DFT (PBEsol) gives a lithium substitutional on cobalt in TiCo (Pm-3m) (1 in 16) (remark: doubtful) a total spin magnetic moment of the cell of 9.744 μB.

r2SCAN+D3(BJ)-ATM predicts that a sodium substitutional on calcium in pyrochlore calcium pyrotantalate (1 in 8) has a total spin magnetic moment of the cell of 1 μB and a largest on-site spin moment of 0.417 μB.

BEEF-vdW predicts that a gallium substitutional on vanadium in NbVO5 (Pnma) (1 in 4) (remark: doubtful: the moment doesn't fit the electron count, so bands are partly filled on this k-mesh) has a total spin magnetic moment of the cell of 1.478 μB and a largest on-site spin moment of 0.246 μB.

DFT (PBEsol) predicts that an aluminum substitutional on platinum (next to 6 S) in a sheet of Pt3SeS5 (1 in 9) has a total spin magnetic moment of the cell of 1 μB and a largest on-site spin moment of 0.146 μB.